Computed values

optB88-vdW predicts that a (100)-cut slab of Fe10Si (thickness ≈ 10 Å) has an average DOS within approximately ±0.2 eV of the Fermi level of 0.964 states/eV per atom, a spin polarisation in the vicinity of the Fermi level of -16.31 % and a highest spin magnetic moment among all atomic sites of 2.963 μB.